According to PBEsol, InBN₂ [P4̄m2] (+1.5% (110) biaxial strain) has a lowest optical phonon frequency at Γ (imaginary shown as negative) of 236.1 cm-1, a κl,avg (300 K) of 33.37 W/mK, a lattice thermal conductivity perpendicular to the c axis at room temperature of 36.54 W/mK and an average lattice thermal conductivity of the isotopically pure crystal at room temperature of 33.64 W/mK.